Simulation summary

## conversion of the adsorbates Al(N(CH3)2)3 and CuI into the adsorbates Al(N(CH3)2)3I and Cu on θ-CuAl2(001) terminated by aluminum
harmonic transition-state theory on r2SCAN+rVV10//rev-vdW-DF2 results
remark: the same calculation in rev-vdW-DF2 missed its lab check on barriers; the saddle is only one stage's, and another may be higher; DFT didn't follow the whole path
log10 of the forward rate constant in s⁻¹ (200 °C, per site at unit coverages): -4.5
log10 of the forward rate constant in s⁻¹ (300 °C, per site at unit coverages): -1.7
log10 of the forward rate constant in s⁻¹ (400 °C, per site at unit coverages): 0.3

## bare TiSi2 (C54) (001), reaction Mo(NMe2)4 → Mo(NMe2)3* + NMe2* (Mo(NMe2)4 = tetrakis(dimethylamido)molybdenum), 1.57 nm² cell, gas at 10 Pa
transition-state theory on r2SCAN+rVV10 results
remark: this method missed its lab check on sticking probabilities; a structure isn't fully relaxed; other bonds change too; the product can fall back, so it assumes a further step that takes 1 s; the slab has a lower form; with estimated vibrations
log10 of the net rate per site in s⁻¹, ignoring competing reactions (150 °C): -5.2
log10 of the net rate per site in s⁻¹, ignoring competing reactions (250 °C): -4.5
log10 of the net rate per site in s⁻¹, ignoring competing reactions (350 °C): -3.9
log10 of the net rate per site in s⁻¹, ignoring competing reactions (450 °C): -3.5

## acid ionization reaction C7H4NO4⁻(aq) ⇌ H⁺(aq) + C7H3NO4²⁻(aq), ligand, in any protonation state: dipicolinate
DLPNO-CCSD(T)/CBS//B3LYP-D4 plus ωB97M-V/SMD solvation with no outer waters and a literature proton hydration energy results
remark: the same calculation in ωB97M-V/SMD missed its lab check; the method's mean absolute error on like measurements is 3.2 log units
pKa at 25 °C: 10.4

## tetragonal Pt2Si(301) surface (space group I4/mmm, No. 139), outer planes as cut: Pt/Pt/Si/Pt at depths of 0.0/0.6/1.0/1.3 Å, axes: 4.0 × 4.0 × 6.0 Å
optB88-vdW//rev-vdW-DF2 results
remark: not checked against measurements
work function: 5.10 eV
observed: Pt2Si (I4/mmm): work function = 5.6 eV

## perovskite polymorph of KNbO3, stress-free, space group R3m, pseudocubic axes a ≤ b ≤ c
r2SCAN+rVV10 results
remark: one mode may be slightly unstable
lattice constant a: 4.006 Å
lattice constant b: 4.007 Å
lattice constant c: 4.007 Å
volume per formula unit: 64.34 Å³

## amorphous In-Zn oxide (In:Zn = 1:3), Zn atom (bonded to 4 O; 2.56 Å from the defect) at interstitial H (charge +1; as a hydroxyl; nearest metals Zn at 2.5 Å, Zn at 2.5 Å, Zn at 2.6 Å, Zn at 2.6 Å and Zn at 2.6 Å)
HSE06 on r2SCAN geometries results
remark: such values missed their lab check; a learned potential made the glass; includes a lasting rearrangement of the glass; the sign means little, as η is near 1
quadrupole coupling C_Q of ⁶⁷Zn: -11.2 MHz

## gaseous AlMe(OMe), name: methoxo(methyl)aluminium
ωB97M-V//ωB97X-D3(BJ) results
change in the cation's energy on relaxing from the neutral's geometry: -0.95 eV
change in the anion's energy on relaxing from the neutral's geometry: -0.29 eV

## reaction Mo((CH3)3CN)2(N(CH3)2)2* → Mo((CH3)3CN)2(CH3NCH2)(N(CH3)2)* + H* on Mo(110) precovered with 1.7 N(CH3)2 per nm², 1.75 nm² cell
optB88-vdW//rev-vdW-DF2 results
remark: the same calculation in rev-vdW-DF2 missed its lab check on clean surfaces' barriers
activation barrier from the adsorbed reactant: 0.65 eV
energy of the transition state relative to the gas-phase reactant: -3.59 eV
energy of the transition state less that on the clean surface, both relative to the gas: 0.60 eV

## corundum (Al2O3), complex of a substitutional Cl impurity at the O site and a vacant Al site, charge +1, spin 1/2, about C1 symmetry, nucleus: Al with 6 O at 1.80 to 1.98 Å, 1.92 Å from the atom with the most spin
HSE06 results
remark: the ground state is unsure; the sign means little, as η is near 1
quadrupole coupling eQVzz/h of ²⁷Al: 5.60 MHz
field-gradient asymmetry η: 0.92

## amorphous oxide with a metal composition of In:Ga:Zn = 2:1:1, O atom (bonded to 2 In and 1 Ga; 2.97 Å from the defect) at an O vacancy holding one H (charge -1; as H on metal; the missing O was bonded to 3 In and 1 Ga; nearest metals In at 1.8 Å, In at 2.4 Å, Ga at 2.6 Å, In at 3.5 Å and In at 3.6 Å)
r²SCAN results
remark: such values missed their lab check; a learned potential made the glass; it may ionize in a larger cell; metals trap two of the electrons, and in HSE06 such forms are almost never as stable as charge +1; includes a lasting rearrangement of the glass
quadrupole coupling C_Q of ¹⁷O: 5.05 MHz
field-gradient asymmetry η: 0.53

## rocksalt MgO with 1 Mg replaced by Be in a supercell of 16 formula units, (111) film clamped to the lattice of NbN, space group Cm, pseudocubic axes a ≤ b ≤ c, single domain at 0 K and fixed strain
PBEsol results
remark: the same calculation in r2SCAN+rVV10 missed its lab check; r2SCAN+rVV10 misses the rise in permittivity seen in real (Be,Mg)O films
mean static permittivity: 12.8
static permittivity normal to the film: 12.5
static permittivity along a: 12.4
static permittivity along b: 13.0
static permittivity along c: 13.0

## 4H-SiC, substitutional Ba impurity at the Si site, on the 2a site with 4 C neighbours at a mean 1.88 Å
DD-RSH-CAM results
transition level above valence band (+2/+1): 0.70 eV
transition level below conduction band (+2/+1): 2.64 eV
transition level above valence band (+1/0): 1.25 eV
transition level below conduction band (+1/0): 2.09 eV
transition level above valence band (0/-1): 1.62 eV
transition level below conduction band (0/-1): 1.72 eV